AlGaN2 (Cm), under biaxial strain of +1.5% in the (100) plane
functional: HSE06@PBE
computed minimum vertical band gap: 3.992 eV

C6H10O6 (C2), at 2 GPa
functional: TASK
computed minimum vertical band gap: 5.223 eV